First-principles data

K2LiAs (Cmcm) by HSE06 → computed E_g 1.3 eV
Li6H2ClF3 (Cm) by r2SCAN-L → computed E_g 4.7 eV
CSe2 (P42/mnm), at 3 GPa by B3LYP → computed E_g 2.6 eV
Fe4Pt4Ni (No. 139), at 16 GPa by LDA → computed E_g 0.0 eV
CsRbAg6Te4 (No. 12), +1.6% uniaxial strain along [001] by HSE06 → computed E_g 2.7 eV
CaSiOSe2 (No. 19) by HSE06 → computed E_g 4.4 eV
hexagonal cesium nickel fluoride, spins alternating (0001) planes by GGA-PBEsol → computed E_g 1.7 eV
GeMg4O5 (I4/mmm), at 5 GPa by LDA → computed E_g 0.0 eV
BaW2O4 (No. 141) by HSE06 → computed E_g 0.0 eV
Tl2NbO3F (No. 107) by r²SCAN → computed E_g 2.2 eV
CaSnTeO6 (No. 149), +2% uniaxial strain along [1-100] by HSE06 → computed E_g 4.5 eV
V4AuAlC2 (No. 187) by OFR2 → computed E_g 0.0 eV
Ba2BiAsO2Te3 (No. 8) by HSE06 → computed E_g 1.4 eV
thoreaulite (Ta2SnO6), -1% uniaxial strain along [010] by HSE06 → computed E_g 3.1 eV
triiron boride (Fe3B) (No. 121), -3.6% biaxial strain in the (100) plane, other dimensions held by HSE06 → computed E_g 0.0 eV
Pb3SnZnTe5 (R3m) by r²SCAN → computed E_g 0.0 eV
AlSbSe4 (No. 10) by HSE06+D3(BJ) → computed E_g 0.0 eV
Bi3As5Te6 (No. 6), -1% biaxial strain in the (001) plane by HSE06 → computed E_g 0.0 eV
C8H16N2O8S2 (No. 2), at 6 GPa by DD-r2SCANH → computed E_g 6.0 eV
VNi2Si3 (No. 122) by LDA → computed E_g 0.0 eV
PtGe (P63/mmc), on the lattice of NiGe by MS2 → computed E_g 0.0 eV [experimental value: unstrained PtGe (phase not stated): band gap 0 eV (a metal, no gap)]
Rh4GaGe3 (R3) by GGA-PBEsol → computed E_g 0.0 eV
CH6F6N3As (No. 166), on the lattice of CH6F6N3P by rVV10 → computed E_g 2.3 eV
TaFe2Al (P4/mmm) by r²SCAN → computed E_g 0.0 eV
MnS6F2 (No. 12), spins alternating (001) planes by GW (G0W0@r2SCAN) → computed E_g 3.1 eV
BiCrCl6 (C2), spins parallel by SOGGA → computed E_g 1.3 eV
ZnNi5 (No. 189), on the lattice of MgNi5 by GGA-PBEsol → computed E_g 0.0 eV
Cu3NiTe4 (No. 215), on the lattice of Cu3ZnTe4 by r²SCAN → computed E_g 0.0 eV
Lu3MnFeSb3O14 (R-3m) by PBEsol+DMFT (remark: not the ground state) → computed E_g 1.4 eV
Y4In3GaO12 (No. 2) by MN12-SX → computed E_g 3.5 eV
U2Hf (P6/mmm) by HSE06 → computed E_g 0.0 eV
ErZrCo2 (No. 225) by PBEsol+SOC → computed E_g 0.0 eV